{"compound": "Y2PSe", "space_group": "Pmmn, #59", "method": "r2SCAN", "atomic volume [A^3/atom]": 23.4}
{"compound": "CaRhF6", "space_group": "C2/m, #12", "method": "r2SCAN", "m*_DOS (electrons) [m_e]": 36, "electron effective density of states (Nc) at 300 K [cm^-3]": 5.4e+21, "splitting between the lowest CB and the next like-spin CB [eV]": 2.16, "m_h [m_e]": 15, "effective hole mass for density of states calculations [m_e]": 12, "effective valence band density of states (300 K) [cm^-3]": 1e+21}
{"compound": "Y2NiAl8", "space_group": "P4/mmm", "method": "r2SCAN", "real permittivity ε′ at 633 nm": 6.2, "ε_2 at 633 nm": 26}
{"compound": "Mn3Ir", "space_group": "P21/m, #11", "method": "r2SCAN", "average partial charge on manganese by Bader partitioning [e]": 0.53, "average partial charge on iridium by Bader partitioning [e]": -1.59}
{"compound": "Sc6NiCu5", "space_group": "Cmmm", "method": "r2SCAN", "bulk elastic modulus [GPa]": 99}
{"compound": "Mg2(O2)F5", "space_group": "Cmmm", "method": "r2SCAN", "smallest oxygen–oxygen separation d_min [Å]": 1.14, "shortest Mg–F bond length [Å]": 1.94}
{"compound": "VNi6Ga", "space_group": "P4/mmm, #123", "method": "r2SCAN", "CIE 1976 lightness": 87, "colour parameter a*": -2, "CIE 1976 b* coordinate": 3, "metric chroma C*_ab": 4}
{"compound": "ZrRh2Ag", "space_group": "P4/mmm, #123", "method": "r2SCAN", "atomic volume [A^3/atom]": 16.0}
{"compound": "RhIrZnAl", "space_group": "F-43m, #216", "method": "r2SCAN", "electronic density of states N(E_F) with SO coupling [per eV per atom]": 0.24, "E_coh (SOC) [eV/atom]": 4.93}
{"compound": "Ni9S8", "space_group": "Fm-3m, #225", "method": "r2SCAN+SOC", "spin magnetization μ₀M [T]": 0.22}
{"compound": "LiCeTe2", "space_group": "R-3m, #166", "method": "r2SCAN+rVV10 shifted to the HSE06 gap", "calculated absorption onset energy minus bandgap [eV]": 0.57, "energy at which direct absorption first reaches 10 per micrometre [eV]": 3.39, "linear absorption coefficient (direct transitions, 589 nm) [per μm]": 0.097, "ideal solar conversion efficiency of a 0.5 micron thick PV cell without phonon-assisted absorption [%]": 8.9}
{"compound": "C7H2NBr3", "space_group": "P21/m, #11", "method": "HSE06", "calculated bandgap energy [eV]": 3.97}
{"compound": "Y2Mn3Sb3O14", "space_group": "C2/m, #12", "method": "r2SCAN+U", "E_form [eV/atom]": -2.37}
{"compound": "NbFeRhPt", "space_group": "Pmmm", "method": "r2SCAN", "electric field gradient V_zz at Rh [×10²¹ V/m²]": -4.02, "η_Q(Rh)": 0.43}
{"compound": "La2Pd3ZnGa4", "space_group": "P-4m2, #115", "method": "r2SCAN", "average partial charge on lanthanum by Bader partitioning [e]": 1.59, "average partial charge on palladium by Bader partitioning [e]": -1.02, "average partial charge on zinc by Bader partitioning [e]": -0.17, "average partial charge on gallium by Bader partitioning [e]": 0.02}
{"compound": "Sc6AuIn5", "space_group": "Cmmm", "method": "r2SCAN", "elastic stiffness C44 [GPa]": 56.5, "elastic stiffness C55 [GPa]": 57.9, "elastic stiffness C66 [GPa]": 29.0}